We ran r²SCAN on a W atom (bonded to 2 O at 2.18 to 2.45 Å and 8 W at 2.72 to 3.19 Å; in the electrode's outer plane) in a stack of amorphous Al₂O₃ MIM capacitor with W(110) electrodes (remark: one small model of the interface; the stack has a lower, rebuilt form) and found that its Bader charge of W (ground state) is 0.37 e.
We ran r2SCAN on r2SCAN+rVV10 geometries on a surface W atom (bonded to H and 10 W, and to C of the adsorbate; level with the adsorbate-free surface's top heavy atom) beside intact adsorbed butanal on clean W(110) (adsorption density 0.88 nm⁻²) and found that its Bader charge of W (ground state) is 0.14 e and its Bader charge of W (with the core hole, counting its charge) is -0.43 e.